1. CuAu-ordered InAlAs2 (P-4m2), electrons: HSE06 + spin-orbit coupling absolute Seebeck coefficient S(T = 900 K) at doping level N = 1e+18 cm⁻³ -367 uV/K, absolute Seebeck coefficient S(T = 900 K) at doping level N = 1e+19 cm⁻³ -194 uV/K, absolute Seebeck coefficient S(T = 900 K) at doping level N = 1e+20 cm⁻³ -140 uV/K